Calculated properties

Q: What does r²SCAN+rVV10 give for one Xe atom in methylated silica glass (SiCOH) with equal numbers of methyl groups and Si atoms (simulation cell Si22C22O33H66) (most stable location in one simulation box, center-to-nearest-atom distance in undisturbed glass: 2.01 Å, shortest contact: Xe···H 2.94 Å) (remark: not checked against measurements; the glass is a bond-switching model)?
A: The solution energy (from the free gas, negative if bound) is -0.13 eV and the zero-point correction to the solution energy is 0.01 eV.

Task: estimate the r2SCAN result for an excess Cu atom in non-crystalline Y2O3 (charge +2, Fermi level at the gap centre, ⟨lowest-energy site⟩ averaged over the simulation cells) (remark: not checked against measurements; a learned potential made the glass; the glass settled further in some cells).
Answer: solution energy (against bulk Cu) 1.14 eV and solution energy (against a free Cu atom) -2.76 eV